Calculated properties

r2SCAN+D3(BJ) gives Rb<sub>2</sub>TeO<sub>3</sub> [P321] a lowest optical phonon at the zone centre (negative if imaginary) of 62.72 cm⁻¹, a mean electronic relative permittivity of 2.732, a long-wavelength refractive index (mean over directions) of 1.653 and a birefringence (extraordinary less ordinary index) of -0.044.
WC gives BaMgSn<sub>2</sub>Te<sub>4</sub> [P2/m] (remark: doubtful: the gap is so narrow that the bands may be crossed or inverted) a calculated smallest direct gap of 0.162 eV.
HSE06 gives ordered HgS<sub>0.5</sub>Se<sub>0.25</sub>Te<sub>0.25</sub> [P-4m2] a formation energy of -0.25 eV per atom.
MS-PBEl gives Sr2Ag [Pnnm] a volume of 45.4 Å³ per atom.
r2SCAN predicts that PdAu<sub>4</sub>In [P-1] has a density of states within about 0.4 eV of the Fermi level of 0.312 states/eV per atom.
LDA predicts that K<sub>2</sub>PdSe<sub>2</sub> [Immm] has a calculated band gap of 0.65 eV.
PET-MAD-S 1.6 (machine-learned potential) predicts that SrIr2As2 [I4/mmm] has a lowest optical phonon at the zone centre (negative if imaginary) of 85.19 cm⁻¹.
rev-vdW-DF2 predicts that Cu2CdGeTeSSe2 [Cm] has a formation energy of -0.29 eV per atom.
r2SCAN gives NbWCuAl<sub>3</sub> [R3m] a density of states within about 0.2 eV of the Fermi level of 0.279 states/eV per atom.
WC predicts that ordered Ge<sub>0.5</sub>Si<sub>0.5</sub>C [P-4m2] (at p = 8 GPa) has a volume of 10.7 Å³ per atom.
r2SCAN+SOC gives V<sub>4</sub>Mo [R-3m] (at p = 12 GPa) a volume of 13.0 Å³ per atom.
LDA predicts that Cu<sub>2</sub>ZnIn<sub>2</sub>Se<sub>5</sub> [Cm] has a volume of 23.3 Å³ per atom.
rVV10 gives PtS<sub>2</sub>Cl<sub>2</sub> [C2/m] (+2.4% uniaxial deformation along [010]) (remark: without LO-TO splitting) a highest zone-center phonon of 418 cm⁻¹.
r2SCAN+D3(BJ) predicts that Ca<sub>2</sub>CdIBr<sub>5</sub> [Cm] (remark: without LO-TO splitting) has a highest zone-center phonon of 237 cm⁻¹.
HSE06+BSE gives LuZrSbO<sub>6</sub> [P312] a refractive index at 589 nm with excitons of 2.066.
TASK gives HfMoCN [P31m] a density of states within about 0.4 eV of the Fermi level of 0.393 states/eV per atom.